Computed values

- ZrTaAs in I4/mmm, tetragonal: r²SCAN theoretical band gap 0.00 eV
- RbSrBi in P4/nmm, tetragonal: HSE06 theoretical band gap 1.19 eV